Computed values

## MgCdZnSe3 (P63mc), at 1.5 GPa
SCAN0 results
computed smallest valence-to-conduction band gap at the same k-point: 3.099 eV
median of the energy distribution of optical transitions: 7.678 eV

## ZnLuCsF$_6$ (P312), on the lattice of CsScZnF6
PBEsol results
mean nearest-neighbor separation: 2.135 Å
mean distance d$_{avg}$ of the 6 nearest atoms from the Lu site: 2.123 Å